Calculated properties

Compound, Space group, Theory, Result
Cu₄C₄N₄Se₃S, "Cm, no. 8", DFT-HSE06, average S nearest-neighbor distance 1.659 Å; average Se nearest-neighbor distance 1.818 Å
SrBi₂HfS₄O₂, "P1, no. 1", DFT-r2SCAN, average S nearest-neighbor distance 2.582 Å